Simulation summary

1. monoclinic Sr3CaAu4P4 [C2/m, no. 12]: r2SCAN+SOC E_mix (ref. SrAuP and CaAuP, both P63/mmc) 5.122 meV/atom